DFT results

[revTPSS] Co2PtPd (space group Pmmm, #47): density of states within about 0.2 eV of the Fermi level = 0.951 states/eV per atom, mean Fermi velocity = 3.500 10⁵ m/s, spin polarisation near the Fermi level = -63.75 %, largest spin moment on one atom = 1.911 μB
[r2SCAN+rVV10] TiVS3Se (space group P3m1, #156), using the TiMoS3Se cell parameters: density of states within about 0.2 eV of the Fermi level = 0.144 states/eV per atom, spin polarisation near the Fermi level = -17.27 %, largest spin moment on one atom = 1.058 μB
[LDA] rock-salt AlSb: density of states within about 0.2 eV of the Fermi level = 0.556 states/eV per atom, mean Fermi velocity = 9.001 10⁵ m/s
[PBE] IrCoAl2 (space group P4/mmm), +2% uniaxial strain along [110], other dimensions held: density of states within about 0.2 eV of the Fermi level = 0.246 states/eV per atom, mean Fermi velocity = 5.145 10⁵ m/s, spin polarisation near the Fermi level = 32.81 %, largest spin moment on one atom = 0.399 μB
[PBEsol] RbLaMnO3 (space group Imm2), at 2 GPa: density of states within about 0.2 eV of the Fermi level = 0.169 states/eV per atom, spin polarisation near the Fermi level = -37.87 %, largest spin moment on one atom = 2.957 μB
[PBE] CdSnSTe (space group P4/mmm, #123), under 4 GPa pressure: density of states within about 0.2 eV of the Fermi level = 0.176 states/eV per atom, mean Fermi velocity = 7.365 10⁵ m/s
[PBE] Zn2TiMnO6 (space group P4/mmm, #123) (remark: doubtful): density of states within about 0.2 eV of the Fermi level = 0.110 states/eV per atom, spin polarisation near the Fermi level = 21.48 %
[PBE] La2ScRuO6 (space group P4/mmm): density of states within about 0.2 eV of the Fermi level = 0.285 states/eV per atom, spin polarisation near the Fermi level = -42.09 %, largest spin moment on one atom = 0.705 μB